## orthorhombic LiPF6 in Cmc2_1
r2SCAN results
crystal density: 2.65 g/cm³
energy relative to the most stable decomposition products: 38 meV/atom
cohesive energy: 4.20 eV per atom
lab value: LiPF6 (R-3): density = 2.84 g/cm³